First-principles data

Crystal  Theory  Result
Rh/Au/Ag(111) surface (one Rh layer) with adsorbed oxygen  the mean of r2SCAN and BEEF-vdW  O adsorption energy at 1/4 ML -2.92 eV; O adsorption energy from 1/4 to 1/2 ML -2.29 eV; energy of swapping the top two layers under oxygen 0.90 eV/atom
oxygen on -2%-strained Ru_ML/Pd(111)  RPA (GPAW)  O adsorption energy at 1/4 ML -2.78 eV
O/Pd(111) (ε = +3%)  r2SCAN (VASP, four layers)  O adsorption energy at 1/4 ML -1.72 eV; upright O vibration at 1/4 ML 419 cm⁻¹
O* on the Re(0001)-supported Zn monolayer  r2SCAN (VASP, free layers: 2, k points: 12, layers: 4)  O adsorption energy at 1/4 ML -2.15 eV; change in work function at 1/4 ML 0.58 eV